DFT results

compound & space group & method & vibrational free energy (50 K) [meV/atom] & vibrational free energy (100 K) [meV/atom] & vibrational free energy (200 K) [meV/atom] & vibrational free energy (298 K) [meV/atom] & vibrational free energy (600 K) [meV/atom] & vibrational free energy (1000 K) [meV/atom] \\
\hline
orthorhombic CoZrSi & Pnma, no. 62 & r2SCAN & 43 & 42 & 29 & 7 & -101 & -303 \\
monoclinic V$_2$Co$_2$MgO$_8$ & C2/m, no. 12 & r2SCAN+U & 73 & 72 & 65 & 50 & -28 & -187 \\
tetragonal YbOBr & P4/nmm, no. 129 & r2SCAN+rVV10 & 42 & 37 & 18 & -11 & -139 & -366 \\
TlSe-type InKS$_2$ & - & r2SCAN & 31 & 26 & 5 & -26 & -165 & -409 \\
orthorhombic Zn$_2$CdMg$_2$Se$_5$ & Imm2, no. 44 & r2SCAN+rVV10 & 29 & 25 & 3 & -29 & -171 & -419 \\
CaO & P63/mmc & r2SCAN & 56 & 55 & 46 & 30 & -60 & -236 \\
TbBi2O4Br & P4/mmm & r2SCAN & 46 & 43 & 26 & 1 & -116 & -329 \\
trigonal PtSrTeO$_6$ & P312, no. 149 & r2SCAN & 71 & 69 & 60 & 43 & -41 & -208 \\
rhombohedral ScFeF$_6$ & R$\bar{3}$, no. 148 & r2SCAN+U & 53 & 51 & 40 & 20 & -81 & -271 \\
monoclinic Au$_2$SeS & Cm, no. 8 & r2SCAN+rVV10 & 29 & 22 & -3 & -38 & -189 & -449 \\
monoclinic AlCaSiO$_4$F & C2/c, no. 15 & r2SCAN & 86 & 85 & 79 & 68 & 0.0 & -143 \\
triclinic IrCuF$_6$ & P$\bar{1}$, no. 2 & r2SCAN & 55 & 52 & 40 & 20 & -81 & -272 \\
CsBa2Br5 & P21/c & r2SCAN+rVV10 & 13 & 4 & -31 & -77 & -265 & -574 \\
monoclinic WYBa$_2$O$_6$ & C2/m, no. 12 & r2SCAN+U & 51 & 49 & 34 & 11 & -98 & -300 \\
triclinic TeO$_2$ & P$\bar{1}$, no. 2 & r2SCAN+rVV10 & 60 & 58 & 46 & 26 & -73 & -259 \\
Ag3SeO3F3 & R3 & r2SCAN & 43 & 38 & 18 & -11 & -142 & -372 \\